compound; symmetry; case; method; remark; result
TiNbCo2Cu; Pmc21; -; LDA; -; average DOS within approximately ±0.4 eV of the Fermi level 0.861 states/eV per atom
SrFe2In3; Cmcm; Cd substituting for In (8-fold site), 1 in 12; HSE06; not the ground state; "average DOS within approximately ±0.4 eV of the Fermi level 0.328 states/eV per atom; spin polarization near the Fermi level -18.35 %; net spin magnetic moment per cell 23.32 μ_B; maximum site-projected spin moment 3.145 μ_B"
Cr3Pt3Au2; Cmmm; -; HSE06; not the ground state; "average DOS within approximately ±0.4 eV of the Fermi level 0.377 states/eV per atom; spin polarization near the Fermi level 54.87 %; maximum site-projected spin moment 3.824 μ_B"
ordered Hf0.8Zr0.2Se1.2Te0.8; P3m1; neutral selenium self-interstitial (Se_i), supercell of 45 atoms; PBEsol; -; average DOS within approximately ±0.4 eV of the Fermi level 0.251 states/eV per atom
LaAl3Ge2; P6_3/mmc; neutral germanium monovacancy (VGe), supercell of 48 atoms; HSE06; -; average DOS within approximately ±0.4 eV of the Fermi level 0.356 states/eV per atom
CaLa2Pt2; P4/mbm; -; OFR2; -; average DOS within approximately ±0.4 eV of the Fermi level 0.815 states/eV per atom
Au5Ag5Al2; C2/m; Hg substituting for Al, 1 in 6; r²SCAN+rVV10; -; average DOS within approximately ±0.4 eV of the Fermi level 0.262 states/eV per atom
TaNbCo5Ni; P4/mmm; neutral cobalt monovacancy (VCo) (next to 8 Co and 4 Nb), supercell of 32 atoms; r²SCAN; doubtful: the cells may be in different spin or electronic states, so their differences needn't come from the stated change; "average DOS within approximately ±0.4 eV of the Fermi level 0.514 states/eV per atom; net spin magnetic moment per cell 9.373 μ_B"